crystal  symmetry  system  theory  remark  result
Cu₃Pt  Pm3̄m  +1% biaxial strain in the (110) plane  HSE06 hybrid DFT  -  density of states N(E) averaged over approximately EF ± 0.2 eV 0.250 states/eV per atom; strain energy 2.175 meV atom⁻¹; average in-plane stress (tensile positive) 2.616 GPa
Al₃Si₂Y₂  C2/m  -2.4% biaxial strain in the (100) plane  mBEEF  -  density of states N(E) averaged over approximately EF ± 0.2 eV 0.270 states/eV per atom
Ca₂Sb₂Zn  C2/m  +2% biaxial strain in the (010) plane, other dimensions held  N12  -  density of states N(E) averaged over approximately EF ± 0.2 eV 0.189 states/eV per atom
La2Ir3NiP4  P-4m2  +1.2% shear strain between [110] and [001]  GGA-PBEsol  -  density of states N(E) averaged over approximately EF ± 0.2 eV 0.567 states/eV per atom; strain energy 0.693 meV atom⁻¹; shearing stress (τ) 1.124 GPa
Fe₃Ni  Cmmm  -  WC  -  density of states N(E) averaged over approximately EF ± 0.2 eV 1.075 states/eV per atom; ⟨vF⟩ 2.820 10⁵ m/s; spin polarization ratio near the Fermi energy -17.37 %; highest spin magnetic moment among all atomic sites 2.505 μB
CTi  P6₃/mmc  at 6 GPa  rMS-RPBEl  -  density of states N(E) averaged over approximately EF ± 0.2 eV 0.245 states/eV per atom; ⟨vF⟩ 4.486 10⁵ m/s
TaTiCu  P4/nmm  -  GGA-PBEsol  -  density of states N(E) averaged over approximately EF ± 0.2 eV 0.867 states/eV per atom
SrMg6Al2  P4/mmm  +1.5% biaxial strain in the (001) plane  DFT-LDA  doubtful  density of states N(E) averaged over approximately EF ± 0.2 eV 0.392 states/eV per atom
Ga₂La₄O  I4/mmm  -  r2SCAN meta-GGA  -  density of states N(E) averaged over approximately EF ± 0.2 eV 0.615 states/eV per atom
C₅Si₃TiV  P3m1  -  LAK  -  density of states N(E) averaged over approximately EF ± 0.2 eV 0.292 states/eV per atom
In₆SiSr₂  P3̄m1  -  r2SCAN meta-GGA  -  density of states N(E) averaged over approximately EF ± 0.2 eV 0.416 states/eV per atom; polycrystalline shear modulus in the Voigt-Reuss-Hill approximation 19.76 GPa; E_VRH 51.36 GPa; elastic stiffness constant C11 67.93 GPa; elastic stiffness constant C12 29.14 GPa; elastic stiffness constant C13 29.87 GPa
AsAuSr  P6̄m2  +2.4% biaxial strain in the (0001) plane, other dimensions held  DFT-LDA  -  density of states N(E) averaged over approximately EF ± 0.2 eV 0.039 states/eV per atom; strain energy 18.47 meV atom⁻¹; average in-plane stress (tensile positive) 5.077 GPa
CoPt₄Rh  Cmmm  -  LAK  -  density of states N(E) averaged over approximately EF ± 0.2 eV 0.735 states/eV per atom; spin polarization ratio near the Fermi energy -29.93 %; highest spin magnetic moment among all atomic sites 2.424 μB
Mn₂MoN  P6̄m2  -  HSE06 hybrid DFT  -  density of states N(E) averaged over approximately EF ± 0.2 eV 0.560 states/eV per atom; spin polarization ratio near the Fermi energy 7.67 %; highest spin magnetic moment among all atomic sites 2.803 μB
BaCuTe2  P4/nmm  +0.5% biaxial strain in the (001) plane  HSE06 hybrid DFT  -  density of states N(E) averaged over approximately EF ± 0.2 eV 0.177 states/eV per atom
AgF₆NiRb₂  Fm3̄m  -  LAK  -  density of states N(E) averaged over approximately EF ± 0.2 eV 0.144 states/eV per atom; spin polarization ratio near the Fermi energy 100 %; highest spin magnetic moment among all atomic sites 1.413 μB
Pd₃Sn₄  R3̄m  -  HSE06 hybrid DFT  -  density of states N(E) averaged over approximately EF ± 0.2 eV 0.284 states/eV per atom
HfN₂Ti  R3̄m  at 2 GPa  optB88-vdW  -  density of states N(E) averaged over approximately EF ± 0.2 eV 0.405 states/eV per atom; ⟨vF⟩ 6.183 10⁵ m/s
SbZr₅  Cmmm  -  optB88-vdW  -  density of states N(E) averaged over approximately EF ± 0.2 eV 1.160 states/eV per atom
NiPt₃  P4/mmm  -0.8% uniaxial strain along [001]  PBEsol+SOC  -  density of states N(E) averaged over approximately EF ± 0.2 eV 1.552 states/eV per atom; highest spin magnetic moment among all atomic sites 0.556 μB; magnitude of the largest atomic orbital magnetic moment 0.040 μB
Al₃Ir₂Pt  P4/mmm  on the lattice of Co2PtAl3  DFT-LDA  -  density of states N(E) averaged over approximately EF ± 0.2 eV 0.194 states/eV per atom
In₂NP  R3m  -  vdW-DF-cx  -  density of states N(E) averaged over approximately EF ± 0.2 eV 0.130 states/eV per atom
NbTeTi  P4/nmm  -  HSE06+D3(BJ)  -  density of states N(E) averaged over approximately EF ± 0.2 eV 0.533 states/eV per atom
Al₂Co₃Mn  P4/mmm  -  OFR2  -  density of states N(E) averaged over approximately EF ± 0.2 eV 0.539 states/eV per atom; spin polarization ratio near the Fermi energy 73.37 %; highest spin magnetic moment among all atomic sites 2.755 μB